{"formula": "hydroxylated monoclinic HfO2(-111), with 2.3 terminal OH and 2.3 bridging OH per nm²", "case": "band of the bend of CH bonded to two C (mixed with the bend of NH bonded to C and Hf; C-C stretch of CH bonded to two C; the 3rd highest in wavenumber of 9 such; one mode per cell) at the reacting site after the step OH* + aniline → NHPh* + H2O, 1.3 nm² cell", "xc": "r²SCAN+rVV10", "remark": "the product may have lower forms", "proportion of the band due to the named motion [%]": 55}
{"formula": "α-cristobalite SiO2(101) with 4.9 single silanols per nm²", "case": "band of the torsion of CH3 bonded to C (one mode per cell) at the reacting site after the step O-H* + Si(nPr)Cl3 → O-Si(nPr)Cl2* + HCl, 1.6 nm² cell", "xc": "r²SCAN+rVV10", "remark": "the product may have lower forms; less sure, as it couples to atoms that were held", "proportion of the band due to the named motion [%]": 77}
{"formula": "β-Si3N4(0001) surface terminated with 6.0 NH2 and 6.0 NH per nm²", "case": "band of the rock of SiH3 bonded to N (mixed with the skeletal bend at Si bonded to four N; the higher in wavenumber of 2 such; one mode per cell) at the reacting site after the step N-H* + SiH3(NiPr2) → N-SiH3* + HNiPr2, 1.5 nm² supercell", "xc": "r²SCAN+rVV10", "remark": "the product may have lower forms", "proportion of the band due to the named motion [%]": 42}
{"formula": "clean, 2×1-reconstructed (001) face of silicon", "case": "band of the rock of CH3 bonded to Si (mixed with the twist of SiH2 bonded to C and Ge; the higher in wavenumber of 2 such; one mode per cell) at the reacting site after the step SiH3CH3(g) → SiH2CH3* + H* (at neighbouring atoms of two dimers in one row (bare Si and bare Ge)), 2.4 nm² supercell", "xc": "r²SCAN+rVV10", "remark": "the product may have lower forms", "proportion of the band due to the named motion [%]": 70}
{"formula": "hydroxylated (0001) surface of α-Al2O3 at a bridging OH coverage of 15.3 nm⁻²", "case": "band of the torsion of OH bonded to Mo (mixed with the bend of OH bonded to two Al; one mode per cell) at the reacting site after the step O-MoF5* + H2O → O-MoF4(OH)* + HF (earlier: MoF6 binds at O-H and loses F as HF), 1.4 nm² supercell", "xc": "r²SCAN+rVV10", "remark": "the product may have lower forms; less sure, as it couples to atoms that were held", "proportion of the band due to the named motion [%]": 50}
{"formula": "bare Cu(111)", "case": "band of the bend of NH bonded to C and two Cu (the highest in wavenumber of 4 such; one mode per cell) at the reacting site after the step aniline → NHPh* + H* (aniline dissociates at a bond to H), 0.9 nm² cell", "xc": "r²SCAN+rVV10", "remark": "the product may have lower forms", "proportion of the band due to the named motion [%]": 60}
{"formula": "AlN(10-10), with one NH2 on each top Al and one H on each top N", "case": "band of the rock of CH3 bonded to N (mixed with the rock of CH3 bonded to C; skeletal bend at N bonded to two C and Hf; the 3rd highest in wavenumber of 3 such; one mode per cell) at the reacting site after the step N-H* + Hf(NEtMe)4 → N-Hf(NEtMe)3* + HNEtMe, 0.9 nm² cell", "xc": "r²SCAN+rVV10", "remark": "noisy force constants; the product may have lower forms", "proportion of the band due to the named motion [%]": 22}
{"formula": "hydroxylated bixbyite In2O3(111) surface with 3.4 bridging OH/nm²", "case": "band of the rock of CH3 bonded to Si (mixed with the antisymmetric Si-C stretch of CH3 bonded to Si; the 3rd highest in wavenumber of 3 such; 3 modes per cell) at the reacting site after the step O-H* + SiMe3(NMe2) → O-SiMe3* + HNMe2, 1.8 nm² supercell", "xc": "r²SCAN+rVV10", "remark": "noisy force constants; the product may have lower forms", "proportion of the band due to the named motion [%]": 66}
{"formula": "hydroxylated β-Ga2O3(010) surface with 5.8 terminal and 5.8 bridging OH groups per nm²", "case": "band of the Ga-O stretch of OH bonded to Ga (mixed with the antisymmetric Ga-O stretch of OH bonded to two Ga; the 2nd highest in wavenumber of 3 such; 2 modes per cell), 1.4 nm² supercell", "xc": "r²SCAN+rVV10", "remark": "noisy force constants; less sure, as it couples to atoms that were held", "proportion of the band due to the named motion [%]": 56}